DFT (r2SCAN) predicts that tetragonal CoTa4Zr (space group P4/mmm) has a DOS near EF (about ±0.4 eV) of 1.123 states/eV per atom.
rVV10 predicts that monoclinic Sn5S8Se2 (space group C2/m) has an enthalpy of formation of -0.45 eV/atom.
MACE-MPA-0 (machine-learned potential) predicts that ScW (space group P4/nmm) has a volume per atom of 19.4 Å³ per atom.
DFT (PBEsol) predicts that the neutral indium vacancy (VIn) (site 3 of 3) in orthorhombic AlIn7P8 (space group Fmm2) (pure-element reservoirs, 32-atom supercell) (remark: doubtful) has an energy of formation of 4.11 eV.